Compound & Space group & System & Theory & Remark & Result \\
\hline
YZn2Ge2 & Cmcm & (001) surface, 6.0 Å film & GGA-PBEsol & - & average nearest-neighbour interatomic distance 2.650 angstrom; slab thickness between the outermost nuclei 4.403 angstrom; shortest interatomic distance 2.493 angstrom \\
Co6BSi2 & No. 189 & - & PBEsol+SOC & - & DOS near EF (about ±0.4 eV) 1.082 states/eV per atom; maximum local spin moment 0.892 μ_B; largest orbital moment magnitude on any atom 0.032 μ_B \\
Ge5C & No. 164 & germanium-site silicon (site 4 of 5), 1/40 substitution & HSE & - & calculated largest energy gap near the Fermi level 0.226 eV; calculated energy separation between the highest filled and lowest empty states 0.226 eV \\
TaW & No. 2 & neutral tungsten vacancy (site 4 of 4), 32-atom supercell & r²SCAN & - & DOS near EF (about ±0.4 eV) 0.786 states/eV per atom \\
Cd5S2Te3 & No. 44 & - & GGA-PBEsol & - & ΔEf -0.46 eV/atom \\
Sn3SiO8 & No. 115 & - & MACE-MPA-0 (machine-learned potential) & doubtful: the cell and its end members may not have kept one structure & SiO2–SnO2 mixing energy (Fd-3m endmembers as reference) 30.15 meV atom⁻¹ \\
Pd5AuIn4 & P4/mmm & Cu substituting for Au, 1 in 4 & r²SCAN+SOC & doubtful: it includes the strain energy of another functional's geometry & energy of substitution 0.22 eV \\
Cu4GaTe5 & No. 160 & (11-20)-oriented surface, 4.2 Å thick film & r²SCAN & - & vacuum work function 5.37 eV \\